First-principles data

Task: estimate the DFT-r2SCAN result for Li_Ti in B11 AuTi (1 in every 16 substituted).
Answer: D(E) averaged from about 0.4 eV below to about 0.4 eV above E_F 0.650 states/eV per atom